DFT results

When wurtzite-structure AlN with an overall cation-site Y fraction of 25% and the dopants placed only in every other basal plane (stress-free, Al36Y12N48 cell, uniform polarization reversal through the layered hexagonal structure) is calculated with DFT-LDA (remark: not checked against measurements), the polarization switching barrier is 164.5 meV per formula unit and the relative energy of the reversed state (initial state = 0, dopants not redistributed) is -0.1 meV per formula unit. We ran HSE06 on r²SCAN+rVV10 geometries on HfO$_{2}$ (polar orthorhombic, No. 29) doped with Sc and P on 9.38% and 9.38% of the cation sites respectively (stress-free, one quasi-random Hf26Sc3P3O64 cell, uniform polarization reversal with oxygen crossing the cation planes, through Pbcm) (remark: not checked against measurements) and found that its polarization switching barrier is 178.8 meV per formula unit.